Simulation summary

According to r2SCAN (on a learned potential's structures, which DFT didn't relax again where its forces were small, with any size correction from that potential's own relaxations), monoclinic Y2O2(CO3) (C2/c, monoclinic) (ion: Cu, by: interstitial, directions: 1) has a migration barrier for interstitial Cu along the easiest path of 2.16 eV.
At the r2SCAN+rVV10 level, AlB2-type YSi2 shows an elongation of the equilibrium shape of 1.09, a flatness of the equilibrium shape of 1, a mean surface energy of the equilibrium shape of 0.80 J/m², a formation energy of a 5 nm particle of -0.456 eV per atom, a sphericity of the equilibrium shape of 0.94 and a share of the equilibrium shape on {0001} of 0.0 %.
At the HSE06, as a correction to r2SCAN level, a (110)-oriented surface of M-type GdTaO4 (C2/c, monoclinic) (against: SiC) shows an ionisation energy by HSE06 of 6.20 eV and an electron affinity by HSE06 of 0.50 eV.
According to r2SCAN, tetragonal Mn3Ni12Au (P4/mmm, tetragonal) has a volume of 11.5 Å³ per atom.